Calculated properties

a Si dangling bond (backed by three O) near the interface of SiO2 on Si(001), 3.1 Å into the amorphous SiO2 from interface 1, total charge 0, reaction: Si• + H2 → Si-H + H / RPBE + transition-state theory with a kT/h prefactor (remark: one path at one site in one model; an end point may not be fully relaxed; the same calculation in HSE06 missed its lab check) / log10 of the zero-point-corrected forward rate per second (at 125 °C) 7.1 / log10 of the zero-point-corrected forward rate per second (at 400 °C) 9.7